IrP₃(110)/BaZrO₃(110) interface, coincidence cell 2 by r2SCAN+rVV10 -> work of separation (WoS) 1.48 J m-2, d_min (film–substrate) 1.64 Å, interface dipole 1.13 eV
Hf₃Ti/HfO₂ stack by DFT-r2SCAN (remark: a learned potential made the glass) -> work function Φ of the detached electrode 3.53 eV, rigid work of separation 4.14 J m-2
Li(111)/PtCoO₂(0001) interface, coincidence cell 2 by r2SCAN+rVV10 -> work of separation (WoS) 5.27 J m-2, d_min (film–substrate) 1.90 Å, junction contact potential -4.98 eV
NiSi(001)/Ge₄As₂Te₇(0001) interface by r2SCAN+rVV10 (remark: this method failed a lab check: work of separation) -> work of separation (WoS) 0.886 J m-2
c-BN(100)/BaSrTi₂O₆(110) [perovskite (100)] interface by r2SCAN+rVV10 -> work of separation (WoS) 3.03 J m-2, d_min (film–substrate) 1.37 Å, interface dipole 0.0825 eV
P42/n Hf3Ge(110) on C2/c NdNbO4(010) by r2SCAN+rVV10 -> d_min (film–substrate) 2.10 Å, interface dipole -0.148 eV
Ru₅Si₃(010)/bcc W(110) interface by r2SCAN+rVV10 -> work of separation (WoS) 5.11 J m-2, d_min (film–substrate) 2.34 Å, junction contact potential -0.410 eV
YGe(001)/Cu₃TaSe₄(110) interface by r2SCAN+rVV10 with HSE06 band edges (remark: this method failed a lab check: a barrier's change between two metals on one substrate) -> barrier height ΦBn 0.964 eV, barrier height ΦBp 1.43 eV
amorphous SiO2/HfO2 with an oxide layer of 50% Mo and 50% Sr by DFT-r2SCAN (remark: a learned potential made the glass) -> ΔVth -0.616 V, increase in total thickness (Δd) 3.48 Å, formation energy per cation from the crystalline oxide -0.966 eV
ZrTe₂(0001)/hexagonal La(0001) interface by r2SCAN+rVV10 -> work of separation (WoS) 1.80 J m-2, d_min (film–substrate) 3.17 Å, junction contact potential 1.63 eV
AcH₂(111)/Mg(10-10) interface, coincidence cell 3 by r2SCAN+rVV10 -> work of separation (WoS) 1.03 J m-2, d_min (film–substrate) 2.04 Å, junction contact potential -1.24 eV
Pnma Ca2Sn(001) on P42/nmc ZrO2(001) by r2SCAN+rVV10 -> work of separation (WoS) 1.19 J m-2, d_min (film–substrate) 2.27 Å, interface dipole -1.08 eV
CdBr2 on BiOBr by r2SCAN+rVV10 with HSE06 band edges (remark: this method failed a lab check: barrier for holes) -> hole barrier from the bottom layer into the top layer -0.00567 eV
NaCl-type scandium monobismuthide by r2SCAN+rVV10 -> net magnetic moment μ 0.00 μB per atom
HfPb/ZrO₂ stack by DFT-r2SCAN (remark: a learned potential made the glass) -> work function Φ of the detached electrode 3.75 eV, rigid work of separation 1.84 J m-2
hexagonal BN(0001)/Sc₂S₃(001) interface by r2SCAN+rVV10 -> work of separation (WoS) 0.347 J m-2, d_min (film–substrate) 2.57 Å, interface dipole -0.583 eV